compound & case & theory & remark & result \\
\hline
Mn substituting for Ni at the Σ3 (112)[1-10] symmetric tilt grain boundary in CsCl-type NiAl & number of solute atoms per unit GB area = 4.98 nm⁻² & r2SCAN + Landauer transport & this method missed its lab check on pure metals' clean boundaries; what a magnetic solute adds depends strongly on the functional; may not be converged & AR_↑ 0.570 fΩ m²; spin-down resistance-area product 2.52 fΩ m² \\
a-SiO$_2$ slab with 4.1 surface OH per nm² & reaction Ru(acac)2(CO)2 → Ru(acac)2(CO)* + CO (Ru(acac)2(CO)2 = bis(acetylacetonato)dicarbonylruthenium) at a full inhibitor layer of acetic acid (bound by AcOH + OH* → C2H3O2* + H2O; 3.4 per nm²), 1.45 nm² slab cell, gas phase at 10 Pa & transition-state theory on HSE06-D3(BJ)//r2SCAN+rVV10 & not checked against measurements; an unconfirmed saddle; crowded by its periodic images; one patch of a glass that a learned potential made; the separated products may be too high; the slab has a lower form; with estimated vibrations & log10 of the net rate per site in s⁻¹ at 150 °C, ignoring competing reactions -16.7; log10 of the net rate per site in s⁻¹ at 250 °C, ignoring competing reactions -14.0; log10 of the net rate per site in s⁻¹ at 350 °C, ignoring competing reactions -12.3 \\
oxygen vacancy in amorphous In–Ga–Zn–O (In:Ga:Zn = 5:1:3) & sample #4, 168 atoms & HISS & a learned potential made the glass; not checked against measurements; corrected for the glass's own relaxation & defect level +2/0 below E$_C$ (positive = below the CBM), with each charge state at its minimum-energy site -0.09 eV \\
gaseous RhF(NH2)⁺ & triplet, cation of: amidofluororhodium & r2SCAN-D4//ωB97X-D3(BJ) & the singlet is spin-contaminated, so the true gap may differ much; a ground state's spin is unsure & E(singlet) − E(triplet) 0.12 eV \\
dissociation of NiClBr into NiBr and Cl in the gas phase & - & B2GP-PLYP-D3(BJ)//ωB97X-D3(BJ) & not checked against measurements & energy required to break the bond at T = 0 K 3.18 eV \\
reaction Ti(CH3)(Cp)* → Ti(Cp)* + CH3* on Al-terminated Al3Ti(110) & - & rev-vdW-DF2 & this method missed its lab check & activation energy (E$_a$) relative to the adsorbed reactant state 0.30 eV \\
gas-phase ion-pair formation e⁻ + InMe2(SiMe3) → InMe(SiMe3)⁺ + CH3⁻ + e⁻ & - & PBE0-D3(BJ)//ωB97X-D3(BJ) & not checked against measurements & 0 K thermochemical threshold energy 7.97 eV \\
4H-SiC & O on the C site, 4H structure at 300 K, h site of the C sublattice, defect charge +2, 1 × 10^20 defects per cm³, scattering by free carriers omitted, single-mode RTA & PBEsol (partly with r2SCAN force constants) + T-matrix and Boltzmann transport & the same calculation in r2SCAN missed its lab check on dopants that give free carriers; the defect's scattering is probably a little low & cut-off frequency below which phonon modes account for 50% of the lattice heat conduction 3.4 THz; phonon mean free path (MFP) at which cumulative κ reaches 50% of the total 970 nm \\
Pca2₁ HfO$_2$ with 3.12% Ca on cation sites, compensated by vacancies on 1.56% of O sites & lattice-matched to the polar phase's (111) plane under 0% biaxial strain, own minimum-energy orientation, cation disorder from a single Hf$_{31}$CaO$_{63}$ SQS & r2SCAN+rVV10 & - & average AIM (Bader) charge of Ca 1.58 e; average AIM (Bader) charge of Hf 2.73 e; average AIM (Bader) charge of O -1.37 e \\
single gas-phase pair of neutral Ru and Xe atoms & lowest-energy state found, with respect to the isolated atoms & scalar-relativistic Hartree-Fock & not checked against measurements & pair interaction energy at an interatomic distance of 0.8 Å 676.4 eV; pair interaction energy at an interatomic distance of 0.9 Å 431.8 eV; pair interaction energy at an interatomic distance of 1 Å 283.1 eV; pair interaction energy at an interatomic distance of 1.1 Å 186.8 eV; pair interaction energy at an interatomic distance of 1.2 Å 124.5 eV; pair interaction energy at an interatomic distance of 1.3 Å 83.93 eV \\
Pca2₁ Hf$_{0.5}$Zr$_{0.5}$O$_2$ & (111) thin film under +3% biaxial strain, one quasirandom Hf$_{16}$Zr$_{16}$O$_{64}$ supercell & r2SCAN+rVV10 & - & average AIM (Bader) charge of Hf 2.74 e; average AIM (Bader) charge of Zr 2.69 e; average AIM (Bader) charge of O -1.36 e \\
an isolated pair of neutral Zn and Xe atoms & lowest electronic state found, relative to the separate atoms & scalar-relativistic PBE0 & not checked against measurements & pair interaction energy at an interatomic distance of 2.2 Å 2.759 eV; pair interaction energy at an interatomic distance of 2.4 Å 1.607 eV; pair interaction energy at an interatomic distance of 2.6 Å 0.944 eV; pair interaction energy at an interatomic distance of 2.8 Å 0.550 eV; pair interaction energy at an interatomic distance of 3 Å 0.314 eV; pair interaction energy at an interatomic distance of 3.25 Å 0.148 eV \\
the aqueous half-reaction [RuO2(H2O)4]²⁺ + 2 e⁻ ⇌ [Ru(OH)4(H2O)2] & - & PBE0-D3(BJ)/SMD//B3LYP-D4 with no outer waters and a literature proton hydration energy & the same calculation in ωB97M-V/SMD missed its lab check; the method's mean absolute error on like measurements is 0.38 V & standard reduction potential E° versus the standard hydrogen electrode 1.51 V \\
the aqueous cleavage of the Ga-O bond of Ga(OH)2(H2O)-OSi(OH)3 (a cluster model of a silicate of Ga) by HF2⁻ & 3 further explicit waters, etchant at 1 mol/L, a path on which the metal first binds the new group & LC-ωPBE-D3(BJ)/SMD//B3LYP-D4 & this method missed its lab check; includes the metal's uptake of water; the metal may hold too few waters; forms with a further bridge, which can be much lower, were left out & G$_{rel}$ of intermediate 3 (bond intact, new non-H2O ligand on metal, zero at separated reactants, 25 °C) -20.8 kJ mol⁻¹; ΔG$_{TS4}$ relative to the sum of the isolated reactants (Ga-O scission, T = 25 °C) -18.1 kJ mol⁻¹; G(product complex) − G(separated reactants) at 25 °C -23.4 kJ mol⁻¹ \\
AlN(0001) covered by 3/4 ML NH$_2$ + 1/4 ML NH$_3$ at Al atop sites & band of the rock of NH2 bonded to Al (mixed with the wag of NH2 bonded to Al; rock of NH3 bonded to Al; the highest in wavenumber of 3 such; 5 modes per cell), cell covering 1.0 square nanometres & r2SCAN+rVV10 & not checked against measurements; the slab has an unscreened polarization field & infrared intensity per cell for polarization perpendicular to the surface 26 km/mol \\
TiBr adsorbed at the Al-terminated γ-TiAl(110) surface & - & RPBE//rev-vdW-DF2 & the same calculation in rev-vdW-DF2 missed its lab check & E$_{form}$ (ref. Ti(s), HBr(g), H$_2$(g)) -1.58 eV \\